DFT results

Task: estimate the rev-vdW-DF2 result for the band of the antisymmetric Si-N stretch of NH bonded to two Si (one mode per cell) at the reacting site before the step N-H* + Hf(OMe)4 → N-Hf(OMe)3* + MeOH on β-Si3N4(0001) with surface densities of 6.0 nm⁻² for NH2 and 6.0 nm⁻² for NH (1.5 nm² cell) (remark: not checked against measurements; less sure, as it couples to atoms that were held).
Answer: out-of-plane IR intensity per cell 2.1 km/mol

Task: estimate the rev-vdW-DF2 result for the band of the Si-O stretch of OH bonded to Si (mixed with the motion of the slab's own bonds; one mode per cell) at the reacting site after the step O-H* + Ru(EtCp)(dmpd) → O-Ru(EtCp)* + Hdmpd (dmpd = 2,4-dimethylpentadienyl) on (101)-oriented alpha-cristobalite SiO2 with 4.9 Q3 Si-OH surface sites per nm² (1.6 nm² cell) (remark: not checked against measurements; the product may have lower forms).
Answer: out-of-plane IR intensity per cell 45 km/mol

Q: What does r2SCAN+rVV10 give for the band of the torsion of SiH bonded to Si (mixed with the bend of H bonded to two Si; one mode per cell) at the reacting site after the step SiH3* → SiH* + H2(g) (at two bonded surface atoms (Si-SiH3 and Si-H)) on otherwise H-covered Si(110) (1.3 nm² cell) (remark: not checked against measurements; this method's intensities are noisy on Si and Ge, and weak ones by twofold or more; the product may have lower forms)?
A: The out-of-plane IR intensity per cell is 0.9 km/mol.

Task: estimate the DFT-PBEsol result for the band of the bend of OH bonded to Hf (mixed with the torsion of OH bonded to Hf; the higher in wavenumber of 2 such; one mode per cell) at the reacting site after the step Mo(CO)6 → Mo(CO)5* + CO on HfO2(-111) (monoclinic, hydroxylated, terminal OH 2.3/nm², bridging OH 2.3/nm²) (1.3 nm² cell) (remark: not checked against measurements; the product may have lower forms; rough, from few k-points).
Answer: in-plane IR intensity per cell (x + y) 220 km/mol